PbSnS2 (Amm2) | RS-DDH | calculated band gap: 0.9 eV; vs observed: PbSnS2 (Pnma): optical gap = 1.05 eV
C6H2F4O2 (P21/c) | rVV10 | calculated band gap: 2.7 eV
Be2HgTe5Zn2 (I-4m2) | GW (G0W0 from r2SCAN) | calculated band gap: 2.2 eV
Ge2SbScTe5 (P3m1), at a pressure of 1 GPa | evGW0@r2SCAN (remark: doubtful) | calculated band gap: 0.5 eV